Calculated properties

Pd8Mg2As in P4/mmm, No. 123
functional: r2SCAN meta-GGA
interband part of Im ε(ω) at a photon energy of 0.5 eV: 57
interband part of Im ε(ω) at a photon energy of 0.75 eV: 35
interband part of Im ε(ω) at a photon energy of 1 eV: 26
interband part of Im ε(ω) at a photon energy of 1.25 eV: 30
interband part of Im ε(ω) at a photon energy of 1.5 eV: 29
interband part of Im ε(ω) at a photon energy of 2 eV: 21

Sn6PdCa2 in Amm2, No. 38
functional: r2SCAN meta-GGA
mean atomic volume: 27.0 Å³/atom

Sn4Co4Sr3 in I-43m, No. 217
functional: r2SCAN meta-GGA
net spin moment: 0.29 μB per atom

NpCe2K2S6 in C2/m, No. 12
functional: r²SCAN+rVV10
theoretical energy gap: 0.14 eV